DFT results

## Cl6 I1 Se6 W1 (space group P1̄), neutral Cl-on-Se antisite (Cl(Se)) (site 3 of 3), supercell size: 28 atoms, reference: pure elements
r²SCAN results
remark: doubtful: it includes the strain energy of another functional's geometry
formation energy: -0.25 eV